Ca₂ScO₃ [No. 71], interstitial As (Asᵢ) by r²SCAN (remark: with the framework broken) => As binding energy (one added atom) -0.85 eV
GdYO₂ [No. 194], interstitial As (Asᵢ) by r²SCAN => As binding energy (one added atom) -0.47 eV, volume occupied by a single inserted As atom 10.4 Å^3, change in the cell's net magnetic moment due to a single arsenic interstitial 0.07 μB
MoRu₃ [No. 187], interstitial As (Asᵢ) by r²SCAN (remark: with the framework broken) => As binding energy (one added atom) -3.26 eV
Co2Al5 [P63/mmc], interstitial As by r²SCAN => As binding energy (one added atom) -2.82 eV, volume occupied by a single inserted As atom 20.7 Å^3, change in the cell's net magnetic moment due to a single arsenic interstitial 0.00 μB
Y₅Zr₃N₈ [No. 166], interstitial As (Asᵢ) by r²SCAN (remark: with one N atom pushed out of its site, with the framework broken) => As binding energy (one added atom) -5.19 eV
MgIn₂GeN₄ [No. 121], interstitial As (Asᵢ) by r²SCAN (remark: may include the filling of a band) => As binding energy (one added atom) -4.98 eV